DFT results

When dicarbonyl(methylcyclopentadienyl)(nitrosyl)molybdenum adsorbed on a full inhibitor layer of bis(dimethylamino)dimethylsilane (bound by SiMe2(NMe2)2 → SiC4H12N* + C2H6N*; 1.1 per nm²) on bare TiN(100) (1.78 nm² cell, gas at 10 Pa) is calculated with transition-state theory on optB88-vdW//r2SCAN+rVV10 (remark: not checked against measurements; it binds more strongly between the inhibitors; with estimated vibrations), the log10(equilibrium coverage) of the molecularly adsorbed species at 250 °C, as a fraction of sites and with reactions neglected is -2.9.